Ge15 Si1 in Pm, no. 6, -4.5% uniaxial strain along [010] | Tersoff (force field) | volume 21.9 Å^3/atom